DFT results

r2SCAN+rVV10 predicts that 6-layer WSe₂ with AbA BcB AbA BcB CaC BcB stacking (atomic planes listed from the bottom, A/B/C for anions and a/b/c for cations) (remark: not checked against measurements) has a layer 6 character of the valence-band maximum (bottom layer = 1) of 8 %, a conduction band minimum at 0.56 of the way along Γ–K relative to the top vacuum level of -3.838 eV, a CBM weight on layer 1 from the bottom of 9 %, a CBM weight on layer 2 from the bottom of 21 %, a CBM weight on layer 3 from the bottom of 36 % and a CBM weight on layer 4 from the bottom of 23 %.